DFT results

tetragonal Cu3Hf4 in I4/mmm was studied in PET-OMAD-S (machine-learned potential), where its average volume per atom equals 17.1 A^3/atom.
orthorhombic Cu2Y3GdO8 in Amm2 (+2% uniaxial strain along [010], other dimensions held) was studied in r2SCAN meta-GGA, where its magnetization M equals 0.50 μ_B/atom.
Within r2SCAN meta-GGA, USb2 in Pa-3 is found to have a magnetization M of 0.67 μ_B/atom.
Within BEEF-vdW, cubic AuCo7 in Fm-3m is found to have an average volume per atom of 12.0 A^3/atom.
Within r2SCAN meta-GGA, orthorhombic RhHf3 in Cmcm is found to have an E_f of -0.37 eV per atom.
Within mTASK, tetragonal Mo3NbTa2 in I4/mmm (-2.25% biaxial strain in the (001) plane) is found to have a density of states N(E) averaged over approximately EF ± 0.4 eV of 0.613 states/eV per atom.
Within r2SCAN+rVV10, CO2 in P42/mnm (at 1 GPa) (remark: doubtful) is found to have a hole effective mass mh* harmonically averaged over directions of 2.360 m_0.
Within AM05, ThCr2Si2-type Ru2BaAs2 in I4/mmm is found to have a density of states N(E) averaged over approximately EF ± 0.2 eV of 0.350 states/eV per atom.
Cu2ZnGeS2Te2 in C2 (-1.2% biaxial strain in the (001) plane) was studied in SevenNet-l3i5+D3(BJ) (machine-learned potential), where its total energy per atom referenced to zero strain equals 1.591 meV per atom and its average in-plane stress (tensile positive) equals -0.955 GPa.
monoclinic Al4Ga3InAs8 in C2 was studied in revTPSS, where its hole effective mass mh* harmonically averaged over directions equals 0.176 m_0.
Within r2SCAN+rVV10, monoclinic TaPtF6 in C2/m is found to have an average volume per atom of 14.4 A^3/atom.
rhombohedral Ga2NiCo4Ir in R-3m was studied in DFT (PBEsol), where its average volume per atom equals 11.7 A^3/atom.